Computed values

- a 4-atom Ru cluster on fluorinated α-Al2O3(0001), with 15.3 bridging F per nm², lowest heaped or upright form: r2SCAN+rVV10 min. d(Ru–Ru), intracluster 2.20 Å, nearest-neighbor distance to a surface F atom 2.57 Å, q$_{B}$(cluster) 0.07 e, net spin magnetisation of the cluster by Hirshfeld partitioning 0.1 Bohr magnetons, binding energy of the cluster to the surface, relative to the free cluster in the same frozen geometry (positive if bound) 0.58 eV
- a-InGaO (In:Ga = 1:5), O atom (bonded to 3 Ga at 1.84 to 1.87 Å), quenched, defect-free, sample ID 6: LAK on r2SCAN geometries (remark: such values missed their lab check; a learned potential made the glass) C_Q(¹⁷O) 4.53 MHz